[LAK on r²SCAN geometries] a-In-Zn-O (cation ratio In:Zn = 2:1), In atom (bonded to 5 O at 2.08 to 2.25 Å), defect-free, quenched sample 2 (remark: such values missed their lab check, which had only other elements; a learned potential made the glass): nuclear quadrupole interaction constant C_Q(¹¹⁵In) = 191 MHz
[PBEsol (partly with r²SCAN force constants) + T-matrix and Boltzmann transport] wurtzite GaN (P63mc), interstitial Ni, charge +2, 2 unpaired electrons, no free-carrier scattering, 1e20 defects/cm³ (remark: the same calculation in r2SCAN missed its lab check on dopants that give free carriers; the defect's scattering is probably a little low; leaves out scattering by the defect's spin or reorientation): average defect scattering rate of 1 THz phonons from the force-constant difference alone = 0.043 ns⁻¹, average defect scattering rate of 1.5 THz phonons from the force-constant difference alone = 0.28 ns⁻¹, average defect scattering rate of 2 THz phonons from the force-constant difference alone = 1.2 ns⁻¹, average defect scattering rate of 3 THz phonons from the force-constant difference alone = 20 ns⁻¹, average defect scattering rate of 4 THz phonons from the force-constant difference alone = 120 ns⁻¹, average defect scattering rate of 6 THz phonons from the force-constant difference alone = 93 ns⁻¹
[r²SCAN+rVV10] wurtzite AlN with 25% Sc on the cation sublattice, (0001) film at +1% biaxial strain, one quasi-random Al36Sc12N48 cell, single domain: e33 (clamped-ion) = -0.43 C/m2, relaxed-ion minus clamped-ion piezoelectric constant e33 = 2.99 C/m2, clamped-ion C33 = 374 GPa
[DFT-r2SCAN] amorphous In-Ga-Zn oxide (In:Ga:Zn = 3:1:1), O atom (bonded to 2 In and 2 Zn; 3.28 Å from the defect) at an O vacancy (charge 0; the missing O was bonded to 3 In and 1 Ga; nearest metals In at 1.7 Å, Ga at 1.7 Å, In at 2.6 Å, In at 2.8 Å and In at 3.5 Å) (remark: not checked against measurements; a learned potential made the glass; with the core hole its sign may differ): initial-state chemical shift of the O 1s binding energy from its mean in the defect-free film = -0.02 eV, initial-state O 1s core-level binding energy shift relative to the same atom in the defect-free structure = -0.05 eV
[ωB97M-V//ωB97X-D3(BJ)] gas-phase dissociation MoMeF⁻ → MoMe⁻ + F (remark: not checked against measurements; a ground state's spin is unsure): energy of dissociation at 0 K = 5.57 eV
[ωB97M-V//ωB97X-D3(BJ)] the gas-phase dissociative ionization e⁻ + Mo(OH)2 → Mo(OH) + OH⁺ + 2 e⁻ (remark: not checked against measurements): reaction threshold energy from thermochemistry at 0 K = 17.24 eV
[r²SCAN on r²SCAN+rVV10 geometries] dried amorphous SiO2, with strained, exposed Si and 1.4 free OH per nm², intact adsorbed SiMe3(OMe), coverage 0.69 per nm² (remark: one small patch, and a learned potential made the glass; the surface is metastable, as it has a lower form): ΔE_vac relative to the adsorbate-free surface = -1.22 eV
[DLPNO-CCSD(T)/CBS//B3LYP-D4 plus ωB97M-V/SMD solvation] the aqueous reaction HCl + [Si(OH)3(OGa(OH)3)]⁻ → Si(OH)4 + [GaCl(OH)3]⁻, undissociated molecules at 1 mol/L in pure water, no explicit solvent (remark: checked against only a few measurements): reaction free energy at 25 °C = -57.4 kJ/mol
[optB88-vdW//rev-vdW-DF2] C2H5 adsorbed on the Si-terminated Mo3Si(110) surface (remark: the same calculation in rev-vdW-DF2 missed its lab check): energy of formation from CH4(g) and H2(g) = 0.72 eV
[harmonic transition-state theory on r²SCAN+rVV10//rev-vdW-DF2] formation of Mo(NH)* and Br* from Mo(NH)Br* on the Mo/N-terminated β-Mo2N(001) slab (remark: the same calculation in rev-vdW-DF2 missed its lab check on barriers; the program warned about an electronic state; the saddle has no imaginary mode on a rigid slab): common logarithm of the rate constant of the back reaction in s⁻¹ per site, at 300 °C and unit coverages = 11.3
[r²SCAN+rVV10//rev-vdW-DF2] solid Ni(C4H11NO)(acac)2 (C4H11NO has SMILES CN(C)CCO), molecular crystal, space group P-1, 2 formula units per primitive cell (remark: the same calculation in rev-vdW-DF2 missed its lab check on differences between like compounds; melting and decomposition are ignored): log₁₀[p_vap(25 °C)/Pa] = -7.9, log₁₀[p_vap(125 °C)/Pa] = -1.1, log₁₀[p_vap(175 °C)/Pa] = 1.2, log₁₀[p_vap(225 °C)/Pa] = 3.0, subl. temp. (VP = 1 mmHg) = 473 K
[r²SCAN+rVV10//rev-vdW-DF2] an adlayer of atomic C on N/Ti-terminated TiN(100), 1.07 nm² cell (remark: not checked against measurements; the surface itself rearranges; at best metastable in rev-vdW-DF2): average formation energy per adsorbed species at 7.5 per square nanometre, relative to CH4 and H2 in the gas phase = 3.50 eV
[DD-r²SCAN] IGZO (P2/m, #10), v(O)-v(Zn), with its cations ordered, on the O site with 2 Ga + 2 Zn neighbours at a mean 1.99 Å, net spin 1 μB at charge +1 and 0 μB at charge 0 (remark: one charge is never the lowest (negative U)): configuration coordinate displacement ΔQ for the +1/0 transition = 2.76 amu^½ Å, largest atom displacement on changing charge state, +1/0 = 0.12 angstrom
[LC-ωPBE-D3(BJ)/SMD//B3LYP-D4] aqueous cleavage of the Hf-O bond of Hf(OH)3-OHf(OH)3 (a cluster model of HfO2) by oxalic acid, 3 further explicit waters, etchant at 1 mol/L, a path on which the metal first binds the new group (remark: this method missed its lab check; rough, as its top isn't a saddle; the metal has fewer neighbors than in many solids, so may react far more easily than its film; the metal may hold too few waters; ωB97M-V's barriers on metals are below measured ones; forms with a further bridge, which can be much lower, were left out): overall free-energy barrier ΔG‡ (25 °C, largest climb from the reactants or any earlier minimum) = 67.8 kJ/mol, common logarithm of the transition-state theory (TST) rate per bond per second in 1 molar etchant at 25 °C = 0.9
[DD-RSH-CAM] h-boron nitride (P63/mmc, #194), Sn(B) defect (remark: this method missed its lab check on levels): zero-phonon line energy E_ZPL for capture of an electron by the defect with charge +1 = 3.53 eV, E_rel (e⁻ capture at q = +1) = 1.85 eV, mean phonon energy ħω for electron capture at q = +1 = 65 meV, lower-bound estimate of the Huang–Rhys parameter S for electron trapping in charge state +1 = 28.6, classical barrier for electron capture by multiphonon emission at a center of charge +1 = 0.38 eV, free-to-bound emission peak (radiative electron capture, initial q = +1) = 1.68 eV
[optB88-vdW//rev-vdW-DF2] decomposition of surface-bound MoCl2 to surface-bound MoCl and Cl on Mo(110) with 5.3 coadsorbed C atoms per nm², 1.12 nm² cell (remark: the same calculation in rev-vdW-DF2 missed its lab check on clean surfaces' barriers; the surface itself rearranges; the layer rearranges into a higher form than its reference, and a lower one may exist; the layer has a lower arrangement that the search missed): E_TS − E(separately adsorbed products) = 1.18 eV
[DFT-HSE06] baddeleyite-type hafnium oxide, Al(Hf)-F(i), charge -1, spin 1/2, about C1 symmetry (remark: this charge is never the stable one): integrated spin density summed over all Al sites = 0.00 electrons, integrated spin density summed over all F sites = 0.00 electrons, integrated spin density summed over all Hf sites = -0.03 electrons, integrated spin density summed over all O sites = 1.03 electrons
[optB88-vdW//rev-vdW-DF2] dissociation of adsorbed CH3CH2I into adsorbed CH2CH2I and H on Ru(0001) at an EtCp precoverage of 1.9 nm⁻², 1.59 nm² cell (remark: the same calculation in rev-vdW-DF2 missed its lab check on clean surfaces' barriers; the saddle is mainly another motion than the bond's breaking; a reactant or product has no intact minimum; further bonds break past the saddle): activation energy from the adsorbed reactant = 0.06 eV
[DFT-HSE06] 4H-silicon carbide (P63mc, #186), Rh(i) defect, net spin 2 μB at charge +1 and 1 μB at charge 0, in a metastable form at charge +1 (remark: other motions may carry the capture; the carrier changes its orbital on the way; such barriers missed their lab check, and real ones can be far lower): ΔE_b for e⁻ capture (Marcus), initial charge state +1 = 1.31 eV
[HSE06 on r²SCAN geometries] amorphous multicomponent oxide with In, Ga and Zn cations in a mole ratio of 3:1:2, O atom (bonded to 1 In and 3 Zn at 1.99 to 2.07 Å), defect-free, quenched sample 3 (remark: such values missed their lab check; a learned potential made the glass): ¹⁷O C_Q = -1.83 MHz
[HSE06 on r²SCAN geometries] amorphous multicomponent oxide with In, Ga and Zn cations in a mole ratio of 2:2:1, In atom (bonded to 5 O; 3.47 Å from the defect) at interstitial H (charge -1; as a hydroxyl; nearest metals Ga at 2.4 Å, In at 2.4 Å, Zn at 2.5 Å, Zn at 2.7 Å and In at 3.1 Å) (remark: such values missed their lab check, which had only other elements; a learned potential made the glass; metals trap two of the electrons, and in HSE06 such forms are almost never as stable as charge +1; includes a lasting rearrangement of the glass): nuclear quadrupole interaction constant C_Q(¹¹⁵In) = -265 MHz
[RPBE-D3//r²SCAN+rVV10] atomic O adsorbed on GaAs(100)-(2×2), ending in As dimers with one H each, coverage 0.78 per nm² (remark: not checked against measurements; at best metastable, as a reacted form is lower in r2SCAN+rVV10; a bond of the surface opens): ΔE_ads (negative means binding) = -4.73 eV, adsorption energy with respect to 1/2 O2(g) = -1.83 eV
[DD-PBE0] O_i defect in amorphous In-Ga-Zn oxide, cation ratio In:Ga:Zn = 3:2:1, at a site where it rests at charge 0 as a peroxide ion, with O bonded to In at 2.11 Å, In at 2.34 Å, In at 2.56 Å, and O bonded to In at 2.17 Å, In at 2.26 Å, In at 2.31 Å, Fermi level at the conduction band minimum, against ½O2 (remark: a learned potential made the glass; not checked against measurements, and a related check on crystals missed; one site in one model; includes a lasting rearrangement of the glass): energy required to form the defect in charge state -2 = -1.58 eV
[ωB97X-D3(BJ)] gaseous IrCl(OH), name: chloro(hydroxo)iridium: Ir–Cl distance = 2.193 angstrom, Ir–O distance = 1.876 angstrom, Cl–Ir–O angle = 174 °